First-principles data

Within HSE06 (partly with r2SCAN force constants) + T-matrix and Boltzmann transport, the Na interstitial in zinc-blende boron phosphide (1E20 defects/cc, defect charge +1, free-carrier scattering off) (remark: the same calculation in r2SCAN missed its lab check on dopants that give free carriers) is found to have an average inverse relaxation time for phonon-defect scattering at 1.5 THz of 0.048 ns⁻¹, an average inverse relaxation time for phonon-defect scattering at 2 THz of 0.16 ns⁻¹, an average inverse relaxation time for phonon-defect scattering at 3 THz of 0.87 ns⁻¹, an average inverse relaxation time for phonon-defect scattering at 4 THz of 3.2 ns⁻¹, an average inverse relaxation time for phonon-defect scattering at 6 THz of 28 ns⁻¹ and an average inverse relaxation time for phonon-defect scattering at 8 THz of 97 ns⁻¹.